Calculated properties

TiN(001)/a-SiO₂/TiN(001) stack with 1.7 extra O atoms per nm², added Al atom (bonded to 2 O at 1.79 to 1.82 Å and 1 Ti at 2.99 Å; 2.0 Å into the amorphous SiO2 from the electrode's outer plane) at Al on N's site (2.0 Å into the amorphous SiO2 from the electrode's outer plane) in a stack; r²SCAN (remark: one small model of the interface; atoms move off their sites); Bader atomic charge Q_B(Al) in the electronic ground state 0.90 e; on-site electron population difference, core-hole state minus ground state, in bands within ~1 eV of E_F 0.06
pristine (010) facet of β-phase Ga₂O₃, Al atom (in C2H6Al; bonded to 2 C, and to 2 O of the surface) of reacted AlMe3 (split into C2H6Al (on Ga and O) and CH3 (on Ga)), adsorbate coverage of 0.73 per nm²; r2SCAN on r2SCAN+rVV10 geometries (remark: the surface is metastable, as it has a lower form; other products may be lower); Bader effective charge of aluminum in the ground state 2.38 e; net Bader charge of the core-ionized aluminum atom, core-hole charge included 2.61 e; change in adsorbate Bader electron population from the ground state to the core-hole state (overestimates electron transfer) 0.31
copper (space group No. 225), cleavage fracture on a (111) plane decorated with Al_Cu substitutional defects, Al coverage 9.04 atoms nm⁻² or 1 per 2 primitive 1×1 cells, no net cell charge, cleavage through a 2.06 Å interlayer gap, Al on the relaxed free surface after separation; r²SCAN; net Bader charge of aluminum 1.01 e; minimum Al-Al distance 2.527 angstrom; Al height above the topmost host atom 0.11 angstrom
amorphous Al2O3 with 7.2 F per nm², surface Al atom (bonded to 3 O and F, and to F of the adsorbate; 3.2 Å below the adsorbate-free surface's top heavy atom) beside reacted F2 (split into 2 × F (on Al)), coverage 0.90 per nm²; r2SCAN on r2SCAN+rVV10 geometries (remark: one small patch, and a learned potential made the glass; the surface is metastable, as it has a lower form; other products may be lower); Bader effective charge of aluminum in the ground state 2.52 e; net Bader charge of the core-ionized aluminum atom, core-hole charge included 3.04 e